Simulation summary

In₆ZrBa (P4/mmm) was studied in PBEsol, where its formation enthalpy equals -0.3 eV per atom.

Within rVV10, SnMoS₃Se (P3m1) is found to have a formation enthalpy of -0.4 eV per atom.

In₂GaSb₃ (P3m1) was studied in revPBE+D3(BJ) (remark: doubtful: it includes the strain energy of another functional's geometry), where its formation enthalpy equals 0.0 eV per atom.

Ge₂Al₂O₅ (P-3m1) was studied in rSCAN (remark: doubtful: it includes the strain energy of another functional's geometry), where its formation enthalpy equals -1.8 eV per atom.

Within rVV10, a sheet of TiSnSe2Te2 (remark: doubtful: it includes the strain energy of another functional's geometry) is found to have a formation enthalpy of -0.4 eV per atom.

Within PBEsol, CrYGe₃ (P6₃/mmc) (spins ferromagnetic) is found to have a formation enthalpy of -0.4 eV per atom.

AgTiCo6C2 (P4/mmm) was studied in MACE-MPA-0 (machine-learned potential), where its formation enthalpy equals 0.0 eV per atom.

Nb₆TaN₇ (R-3m) was studied in PBE, where its formation enthalpy equals -0.9 eV per atom.